Simulation summary

Formula & Case & Method & Remark & Result \\
\hline
clean wz-ZnO(10$\bar{1}$0) surface & surface Zn atom (bonded to 2 O, and to Cl of the adsorbate; 0.1 Å above the adsorbate-free surface's top heavy atom) beside the adsorbed product of the step TiCl3* → TiCl2* + Cl* (earlier: TiCl4 dissociates at its bond to Cl), coverage 0.75 per nm² & r²SCAN+rVV10 & the product may have lower forms & shortest Zn-O bond distance 1.90 Å; Zn-O bond length (max) 1.95 Å; interatomic distance of the Zn-Cl bond (substrate to adsorbate) 2.20 Å \\
amorphous InGaZnO4 with 6.9 OH per nm² & surface Zn atom (bonded to 3 O, and to C of the adsorbate; 0.7 Å below the adsorbate-free surface's top heavy atom) beside intact adsorbed Pt(MeCp)Me3, coverage 0.86 per nm² & r²SCAN+rVV10 & one small patch, and a learned potential made the glass; the surface is metastable, as it has a lower form; partly dissociated, with a bond stretched by over 18%; a bond of the surface opens & shortest Zn-O bond distance 1.90 Å; Zn-O bond length (max) 2.07 Å; interatomic distance of the Zn-C bond (substrate to adsorbate) 2.23 Å \\